DFT-r2SCAN predicts that NbFe$_6$Al$_5$ (Immm, no. 71) has a magnetization M of 0.00 μ_B/atom. DFT-r2SCAN predicts that Y$_4$ZrCu$_5$ (P4/mmm, no. 123) has a magnetization M of 0.07 μ_B/atom. DFT-r2SCAN gives HfTiFeCo (F$\bar{4}$3m, no. 216) a magnetization M of 0.27 μ_B/atom. DFT-r2SCAN predicts that CaCuO$_2$ (Cmcm, no. 63) has a magnetization M of 0.00 μ_B/atom. r2SCAN+U predicts that ZnMoF$_5$ (C2/c, no. 15) has a magnetization M of 0.00 μ_B/atom. r2SCAN+U predicts that Cr$_2$PaSbO$_8$ (I$\bar{4}$m2, no. 119) has a magnetization M of 0.33 μ_B/atom. DFT-r2SCAN predicts that EuY3 (Imm2) has a magnetization M of 0.00 μ_B/atom. r2SCAN+U predicts that FeGaSbO$_6$ (C2/c, no. 15) has a magnetization M of 0.11 μ_B/atom. r2SCAN+rVV10 gives La4TcCl5 (C2/m) a magnetization M of 0.03 μ_B/atom. DFT-r2SCAN predicts that aragonite-type EuCO$_3$ has a magnetization M of 1.40 μ_B/atom. DFT-r2SCAN predicts that Ti$_6$In$_2$N (I4/mmm, no. 139) has a magnetization M of 0.30 μ_B/atom. r2SCAN+U predicts that NaV$_2$O$_5$ (Pmmn, no. 59) has a magnetization M of 0.00 μ_B/atom. r2SCAN+U predicts that Yb$_2$NpO$_6$ (P4$_2$/mnm, no. 136) has a magnetization M of 0.11 μ_B/atom. DFT-r2SCAN predicts that HfCoNiPt (Pmmm) has a magnetization M of 0.22 μ_B/atom. DFT-r2SCAN gives Co$_2$RuGa$_4$ (I4/mmm, no. 139) a magnetization M of 0.09 μ_B/atom. r2SCAN+U+rVV10 predicts that MoBr2Cl (Pmmn) has a magnetization M of 0.00 μ_B/atom. r2SCAN+U gives BaLaMnO4 (Pnma) a magnetization M of 0.00 μ_B/atom. DFT-r2SCAN gives Ca$_3$ZnPu$_2$N$_6$ (C2/m, no. 12) a magnetization M of 0.00 μ_B/atom. DFT-r2SCAN gives Ta$_3$V$_4$Sn (P4/mmm, no. 123) a magnetization M of 0.00 μ_B/atom. DFT-r2SCAN predicts that ZrVCo$_4$ (F$\bar{4}$3m, no. 216) has a magnetization M of 1.20 μ_B/atom. DFT-r2SCAN gives Ta$_4$VS$_8$ (P6$_3$/mmc, no. 194) a magnetization M of 0.00 μ_B/atom. r2SCAN+U gives CeMn2GaO6 (R3) a magnetization M of 0.90 μ_B/atom. DFT-r2SCAN gives LaGdO$_2$ (R$\bar{3}$m, no. 166) a magnetization M of 0.00 μ_B/atom. r2SCAN+rVV10 predicts that La8ZnBi5 (I-4) has a magnetization M of 0.11 μ_B/atom. DFT-r2SCAN predicts that Cr2NiIr (P4/mmm) has a magnetization M of 0.00 μ_B/atom. r2SCAN+rVV10 predicts that SrMnGe$_2$S$_6$ (C2/c, no. 15) has a magnetization M of 0.00 μ_B/atom. r2SCAN+rVV10 gives Tl$_2$Zn$_2$CrSe$_4$ (C2/m, no. 12) a magnetization M of 0.00 μ_B/atom. DFT-r2SCAN gives InCr$_2$Se$_4$ (Fd$\bar{3}$m, no. 227) a magnetization M of 0.97 μ_B/atom. DFT-r2SCAN predicts that Mn$_5$Rh$_3$ (Cmmm, no. 65) has a magnetization M of 0.58 μ_B/atom. DFT-r2SCAN predicts that RhGeO$_4$ (I4$_1$md, no. 109) has a magnetization M of 0.17 μ_B/atom. DFT-r2SCAN gives NiIr$_2$Pt (Pmm2, no. 25) a magnetization M of 0.18 μ_B/atom. DFT-r2SCAN gives CuRuF$_5$ (Imm2, no. 44) a magnetization M of 0.29 μ_B/atom.